Computed values

ilmenite-type ZnSnO3 by MACE-MPA-0 (machine-learned potential) => V/N 11.9 Å3/atom